Computed values

Crystal & Space group & System & Theory & Average outward displacement of the defect's nearest neighbors [angstrom] & Largest host-atom relaxation distance [angstrom] \\
\hline
In2Ga4P3As3 & P1 & neutral Ga vacancy (next to 1 As and 3 P), 24-atom cell & r2SCAN & -0.407 & 1.347 \\
Ba2Mg6Ge3 & P31m & neutral magnesium vacancy (V_Mg) (10-fold site), 33-atom host supercell & r2SCAN & -0.017 & 0.215 \\
ordered Na0.75Li0.25I & Cmmm & neutral lithium vacancy (V_Li), 32-atom host supercell & r2SCAN & 0.117 & 0.120 \\
Cd2HgTe3 & P3m1 & neutral cadmium vacancy (V_Cd) (site 4 of 4), 36-atom host supercell & r2SCAN & -0.210 & 0.243 \\
RbSc5Te8 & C2/m & neutral Te vacancy (site 1 of 4), 28-atom cell & r2SCAN & 0.104 & 0.245 \\
Nb7Mo & P4/mmm & neutral antisite molybdenum on the niobium sublattice (Mo_Nb) (site 1 of 4), 32-atom host supercell & r2SCAN & -0.036 & 0.036 \\
ScGa2Al3N6 & P3m1 & neutral nitrogen vacancy (V_N) (site 2 of 6), 36-atom host supercell & r2SCAN & -0.073 & 0.092 \\
ordered Ge0.7Si0.3 & Cm & neutral antisite silicon on the germanium sublattice (Si_Ge) (site 4 of 7), 30-atom host supercell & r2SCAN & -0.038 & 0.040 \\
ordered Ga0.5Al0.5N & P4/nmm & neutral aluminum vacancy (V_Al), 32-atom host supercell & r2SCAN & 0.111 & 0.226 \\
Ba3Nb2S7 & I4/mmm & neutral S vacancy (site 1 of 3), 24-atom cell & r2SCAN & 0.354 & 0.354 \\
HfN & P63/mmc & neutral nitrogen vacancy (V_N), 36-atom host supercell & r2SCAN & 0.018 & 0.071 \\
YTaAl & P4/nmm & neutral Ta-on-Al antisite, 24-atom cell & r2SCAN & -0.012 & 0.072 \\
In2Ga4AlSb7 & Imm2 & neutral In-on-Sb antisite (next to 1 Al and 3 Ga), 28-atom cell & r2SCAN & -0.015 & 0.106 \\
Mg3S2Se & Cc & neutral Mg vacancy (site 2 of 3), 72-atom cell & r2SCAN & 0.098 & 0.168 \\
Ti4GaGe7 & C2 & neutral Ga-on-Ge antisite (site 5 of 5), 48-atom cell & r2SCAN & -0.004 & 0.079 \\
ordered InP0.75As0.25 & Pmm2 & neutral indium vacancy (V_In) (next to 2 As and 2 P), 32-atom host supercell & r2SCAN & -0.262 & 0.372 \\